Calculated properties

When the Ir(hfac)(CO)2/HCHO thermal ALD process for Ir on Ir(111) (doses: 10 Pa for 2 s then 100 Pa for 10 s, with 5 s purges, hfac: hexafluoroacetylacetonate) is calculated with a mean-field microkinetic model on optB88-vdW//rev-vdW-DF2 (worse than guessing on published processes) (remark: this model missed its lab check; the model has no sink for the precursor's carbon, so any that stays limits growth; no growth of Ir, with solid C favoured; that may be false, as this functional puts deposition too far uphill), the net per-cycle Ir growth at 100 °C is 0.00 atoms/nm².